formula & symmetry & case & theory & remark & result & lab value \\
\hline
Cr$_{2}$PBr$_{2}$I & No. 25 & - & rev-vdW-DF2 & - & average volume per atom 24.4 Å3/atom & - \\
WMoS$_{3}$Se & No. 156 & -1.2% equibiaxial strain in (0001) & r2SCAN+D3(BJ) & - & lattice strain Δd/d$_{0}$ of the (0001) planes 0.484 % & - \\
Cd3Al & P-6m2 & - & PET-OMat-S (machine-learned potential) & without LO-TO splitting & highest-frequency Γ mode without LO–TO splitting 154 1/cm & - \\
ZrMo3N4 & P-3m1 & - & revTPSS & - & electronic density of states near the Fermi level (within about 0.2 eV) 0.385 states/eV per atom & - \\
LuGaSn & No. 74 & - & r2SCAN+rVV10 & - & theoretical bandgap energy 0.00 eV & - \\
Ga$_{3}$SeS$_{2}$ & No. 12 & - & PBE+D3(BJ) & - & reciprocal of the direction-averaged inverse hole effective mass 0.327 mₑ & - \\
AlIn3Sb4 & P-43m & - & DFT-PBE & - & formation energy per atom -0.13 eV atom⁻¹ & - \\
TiTaTe$_{4}$ & No. 164 & - & r2SCAN+rVV10 & - & electronic density of states near the Fermi level (within about 0.2 eV) 0.550 states/eV per atom & - \\
Sb4S3Se3 & P21/m & -0.5% biaxial strain in the (001) plane & PBE+D3(BJ) & - & average volume per atom 24.8 Å3/atom & - \\
NaAgO & F-43m & +1% biaxial strain in the (001) plane & PET-MAD-S 1.6 (machine-learned potential) & without LO-TO splitting & highest-frequency Γ mode without LO–TO splitting 243 1/cm & - \\
HfV3Si4 & Pmm2 & - & DFT-PBE & - & electronic density of states near the Fermi level (within about 0.2 eV) 0.625 states/eV per atom & - \\
CdGeBr$_{6}$ & - & isolated sheet & DFT (LDA) & - & ionization potential 6.83 eV & - \\
ordered GaSe$_{0.625}$S$_{0.375}$ & No. 156 & -3% equibiaxial strain in (0001) & HSE06@PBE & - & theoretical minimum direct energy gap 2.429 eV & - \\
ordered Hf$_{0.75}$Zr$_{0.25}$N & No. 44 & +2% uniaxial deformation along [010] & DFT-PBE & - & electronic density of states near the Fermi level (within about 0.2 eV) 0.275 states/eV per atom; elastic strain energy 6.980 meV/atom; uniaxial stress (tension positive) 9.428 GPa & - \\
ordered Mg$_{0.4}$Zn$_{0.6}$O & No. 160 & -3% uniaxial deformation along [0001] & vdW-DF-cx & - & theoretical bandgap energy 1.35 eV & Mg0.4Zn0.6O (alloy, wurtzite, P63mc): optical gap 4.35 eV (film, 298 K, direct-gap plot, excitonic edge, barrier layer, optical transmittance) \\
Cd$_{3}$SSe$_{2}$ & No. 8 & -1.5% uniaxial deformation along [001] & vdW-DF-C09 & - & reciprocal of the direction-averaged inverse hole effective mass 0.272 mₑ & - \\